Computed values

## In2GaP3 [I-4m2]
PBEsol results
calculated energy band gap: 0.76 eV